Computed values

PBE predicts that CaHgIn10 (space group P6/mmm) has a density of states N(E) averaged over approximately EF ± 0.4 eV of 0.516 states/eV per atom. AM05 predicts that ZrTi₇N₈ (space group C2/m, no. 12) (+0.5% biaxial strain parallel to (001)) has a density of states N(E) averaged over approximately EF ± 0.4 eV of 0.401 states/eV per atom. r²SCAN+D3(BJ) predicts that B₂NP (space group P3m1, no. 156) (at a pressure of 3 GPa) has a density of states N(E) averaged over approximately EF ± 0.4 eV of 0.229 states/eV per atom. PBEsol predicts that Nb₂CN (space group Cmmm, no. 65) (+2.25% shear, axes [010] and [001]) has a density of states N(E) averaged over approximately EF ± 0.4 eV of 0.398 states/eV per atom, an energy difference ΔE with respect to the unstrained lattice of 2.420 meV per atom and a τ of 3.129 GPa. PBEsol gives CSi₂ (space group P3m1, no. 156) a density of states N(E) averaged over approximately EF ± 0.4 eV of 0.152 states/eV per atom. SCAN predicts that Ge₂Si₅C₅ (space group P3m1, no. 156) has a density of states N(E) averaged over approximately EF ± 0.4 eV of 0.201 states/eV per atom. r2SCAN predicts that Ru₁₁Pt (space group Pmm2, no. 25) (ε_[100] = +0.75%, uniaxial) has a density of states N(E) averaged over approximately EF ± 0.4 eV of 0.843 states/eV per atom, an energy difference ΔE with respect to the unstrained lattice of 1.124 meV per atom and a uniaxial stress σ (positive in tension) of 3.465 GPa. PBE predicts that Ba₃SrCo₄O₁₂ (space group Pm, no. 6) (ferromagnetic (001) sheets with alternating magnetization) has a density of states N(E) averaged over approximately EF ± 0.4 eV of 0.442 states/eV per atom and a max. atomic spin moment ms of 0.784 Bohr magnetons. PBEsol gives Ta2NbV3N6 (space group P-6) (+2% biaxial strain in the (0001) plane) (remark: doubtful: the average over energy may be far from the value at the Fermi level itself, and can even change the other way) a density of states N(E) averaged over approximately EF ± 0.4 eV of 0.239 states/eV per atom. LAK predicts that Hf₅ZrN₆ (space group P6̄m2, no. 187) (at a pressure of 16 GPa) has a density of states N(E) averaged over approximately EF ± 0.4 eV of 0.221 states/eV per atom. PBEsol gives PbSi₅Ge₄C₂ (space group Cm, no. 8) ((001)-plane biaxial strain: +1.5%, cell clamped out of plane) a density of states N(E) averaged over approximately EF ± 0.4 eV of 0.136 states/eV per atom, an energy difference ΔE with respect to the unstrained lattice of 5.382 meV per atom and an avg. in-plane stress (+ = tension) of 3.063 GPa. LDA gives Nb₂Mo₂Se₅Te₃ (space group Pm, no. 6) (ε_[001] = +0.8%, uniaxial) a density of states N(E) averaged over approximately EF ± 0.4 eV of 0.442 states/eV per atom. PBE+D3(BJ) predicts that TaW₂MoS₈ (space group Pmm2, no. 25) has a density of states N(E) averaged over approximately EF ± 0.4 eV of 0.218 states/eV per atom. rev-vdW-DF2 gives Sn₂Mo₂SSe₇ (space group P3m1, no. 156) ((112̄0)-plane biaxial strain: +1.6%, cell clamped out of plane) a density of states N(E) averaged over approximately EF ± 0.4 eV of 0.381 states/eV per atom, an energy difference ΔE with respect to the unstrained lattice of 3.036 meV per atom and an avg. in-plane stress (+ = tension) of 1.240 GPa. PBEsol predicts that PbSi5C5Sn (space group P3m1) (remark: doubtful) has a density of states N(E) averaged over approximately EF ± 0.4 eV of 0.156 states/eV per atom. GFN1-xTB (tight binding) gives InB₆As₇ (space group Fmm2, no. 42) a density of states N(E) averaged over approximately EF ± 0.4 eV of 0.084 states/eV per atom. PBE predicts that Cu₆SbAsS₈ (space group Pm, no. 6) (+2.4% biaxial strain parallel to (100)) has a density of states N(E) averaged over approximately EF ± 0.4 eV of 0.367 states/eV per atom, an energy difference ΔE with respect to the unstrained lattice of 8.860 meV per atom and an avg. in-plane stress (+ = tension) of 3.052 GPa. TPSS gives Ta₇Fe₆ (space group R3̄m, no. 166) (non-spin-polarized) a density of states N(E) averaged over approximately EF ± 0.4 eV of 1.375 states/eV per atom. PBEsol predicts that Ta₂MoCo₉ (space group R3̄m, no. 166) (ε_[0001] = +0.8%, uniaxial) has a density of states N(E) averaged over approximately EF ± 0.4 eV of 0.992 states/eV per atom, an energy difference ΔE with respect to the unstrained lattice of 0.979 meV per atom and a uniaxial stress σ (positive in tension) of 3.572 GPa. PBEsol predicts that MoRuPt₄Si₆ (space group Pm, no. 6) (+2.25% shear, axes [010] and [001]) has a density of states N(E) averaged over approximately EF ± 0.4 eV of 0.288 states/eV per atom, an energy difference ΔE with respect to the unstrained lattice of 2.881 meV per atom and a τ of 2.848 GPa. PBEsol gives Fe2GeSi (space group P-6m2) (+1% biaxial strain in the (0001) plane) a density of states N(E) averaged over approximately EF ± 0.4 eV of 0.819 states/eV per atom, a spin polarization near EF of -58.56 %, a max. atomic spin moment ms of 1.161 Bohr magnetons, an energy difference ΔE with respect to the unstrained lattice of 3.501 meV per atom and an avg. in-plane stress (+ = tension) of 4.066 GPa. MS2 predicts that Ag₂V₃S₆Te (space group P6̄2m, no. 189) (ε_[11̄00] = +2.4%, uniaxial) has a density of states N(E) averaged over approximately EF ± 0.4 eV of 0.462 states/eV per atom. AM05 gives Pd₄PbSi (space group Pmmn, no. 59) a density of states N(E) averaged over approximately EF ± 0.4 eV of 0.497 states/eV per atom. r2SCAN predicts that Hg₈WSSe₆ (space group P3m1, no. 156) has a density of states N(E) averaged over approximately EF ± 0.4 eV of 0.363 states/eV per atom.